DFT results

Calculations on tetragonal NiSr2SiO5 (space group #123) with r2SCAN yield a mean linear thermal expansion at 300 K in the full quasi-harmonic approximation by r2SCAN of 11.2 10⁻⁶/K and a share of the other modes' expansion at 300 K that stiffening modes cancel, by r2SCAN of 0.0 %.
With r2SCAN+U fit to orders, we obtain for tetragonal rubidium tetrachloromanganate(II) (Rb2MnCl4) (space group #139) a magnon bandwidth by the fit to orders of 11 meV, a Curie-Weiss temperature by the fit to orders of -119 K, a magnon speed by the fit to orders of 6.1 km/s and a mean-field Néel temperature by the fit to orders of 109 K.